DFT results

Task: estimate the a learned potential, in random cells that it relaxed and DFT didn't result for CeZr2N4 [No. 62] (pair: Ce Zr).
Answer: ordering energy by a learned potential, in cells that it relaxed and DFT didn't 97 meV per atom